Calculated properties

NbP(001) [I41md] on BaO2(001) [I4/mmm]
functional: r2SCAN+rVV10 with HSE06 band edges
remark: this method failed a lab check: a barrier's change between two metals on one substrate
Ec − EF at the interface: 3.14 eV
EF − Ev at the interface: 0.718 eV

HoAs(100) [Fm-3m] on Ba2ZnN2(001) [I4/mmm], coincidence cell 2
functional: r2SCAN+rVV10 with HSE06 band edges
remark: this method failed a lab check: a barrier's change between two metals on one substrate; 4f levels left out
Ec − EF at the interface: 0.926 eV
EF − Ev at the interface: 0.258 eV

Sn(100) [I41/amd] on top of Mo2N(001) [I41/amd], coincidence cell 3
functional: r2SCAN+rVV10
ideal work of separation (W_sep): 1.97 J/m2
minimum distance across the interface d_min: 2.74 Å
contact potential difference V_CPD: 0.385 eV

NbIr(110) [P4/mmm] on top of Ca(100) [Fm-3m]
functional: r2SCAN+rVV10
ideal work of separation (W_sep): 2.36 J/m2
minimum distance across the interface d_min: 2.75 Å
contact potential difference V_CPD: 1.87 eV

NbN(10-11) [P-6m2] on top of La2O3(110) [Ia-3]
functional: r2SCAN+rVV10
remark: this method failed a lab check: work of separation
ideal work of separation (W_sep): 2.52 J/m2

corundum-structured Al2O3(11−20) with a Sn(100) overlayer
functional: r2SCAN+rVV10 with HSE06 band edges
Ec − EF at the interface: 2.98 eV

Cmcm Ta3N5(001) on C2/m As2Te3(100)
functional: r2SCAN+rVV10 with HSE06 band edges
valence band offset Ev(film) − Ev(substrate): -0.270 eV
conduction band offset Ec(film) − Ec(substrate): 1.30 eV

corundum-structured In2O3(0001) with a Ni(001) overlayer
functional: r2SCAN+rVV10
remark: this method failed a lab check: a work of adhesion's change between two substrates
separation work: 1.77 J/m2
work of adhesion (capped at twice the metal surface energy): 1.77 J/m2
Young–Dupré contact angle: 113 degrees

bilayer MnTe2
functional: r2SCAN+rVV10
remark: this method failed a lab check: work of separation
work of adhesion (Wad): 0.374 J/m2

Ti2N(111) with a CuZn(110) overlayer
functional: r2SCAN+rVV10
separation work: 2.46 J/m2
work of adhesion (capped at twice the metal surface energy): 2.46 J/m2
Young–Dupré contact angle: 58.2 degrees
vertical distance across the interface: 2.23 Å

Mg(0001) [P63/mmc] on top of MgB2(0001) [P6/mmm]
functional: r2SCAN+rVV10
ideal work of separation (W_sep): 3.72 J/m2
minimum distance across the interface d_min: 2.35 Å
contact potential difference V_CPD: -1.70 eV

CaCrO4(101) [I41/amd]/Ba2SnO4(001) [I4/mmm]
functional: r2SCAN+rVV10 with HSE06 band edges
valence band offset Ev(film) − Ev(substrate): -1.91 eV
conduction band offset Ec(film) − Ec(substrate): -2.78 eV